According to r2SCAN+rVV10//rev-vdW-DF2, the reaction Rh(CH2CHCHCH2)(Cp)* + O* → Rh(CH2CHCCH2)(Cp)* + OH* on Rh(111) precovered with 10.2 O per nm² (slab area 1.57 × 10⁻¹⁴ cm² per cell) (remark: the same calculation in rev-vdW-DF2 missed its lab check on clean surfaces' barriers; an adsorbate's ring lies on the surface, and has nearly left its metal; the barrier may be too high, as the path starts above the reactants' lowest state; the slab's lower magnetic state isn't used) has an activation barrier from the separately adsorbed reactants of 2.47 eV.
According to rev-vdW-DF2, the reaction Ru(C2H5)Cp(CO)2* + O* → Ru(C2H5)(CO)2* + cyclo[CH(O)CHCHCHCH]* on Ru(10-15) precovered with 5.9 O per nm² (slab area 1.69 × 10⁻¹⁴ cm² per cell) (remark: this method missed its lab check on clean surfaces' barriers; the layer rearranges into a higher form than its reference, and a lower one may exist; the barrier may be far too high, as the path may not begin at the reactant's lowest pose; the search may have missed a lower arrangement of the layer; a lower path, on which other bonds change too, may exist; the barrier may be too low, as DFT didn't follow the whole path; a lower path may have been missed; DFT didn't follow the whole path) has an activation barrier from the separately adsorbed reactants of 2.39 eV.
At the r2SCAN+rVV10//rev-vdW-DF2 level, the reaction IrCl3* + Si* → IrCl2* + SiCl* on Ir(111) precovered with 7.8 Si per nm² (1.03 nm² cell) (remark: the same calculation in rev-vdW-DF2 missed its lab check on clean surfaces' barriers; the surface itself rearranges; a pose with a barely broken bond is lower; an adsorbed state may be short-lived; it may split as it lands; only an estimate, as no saddle converged; the top lies below the separated reactants or products) shows an activation barrier from the separately adsorbed reactants of -0.04 eV.
At the r2SCAN+rVV10//rev-vdW-DF2 level, the reaction of adsorbed MoO₂I₂ with adsorbed Al to give adsorbed MoO₂I and adsorbed AlI on Mo(110) pre-covered with 14.3 Al atoms per nm² (slab area 1.12 × 10⁻¹⁴ cm² per cell) (remark: the same calculation in rev-vdW-DF2 missed its lab check on clean surfaces' barriers; it may split as it lands; only an estimate, as no saddle converged) shows an activation barrier from the separately adsorbed reactants of 0.81 eV.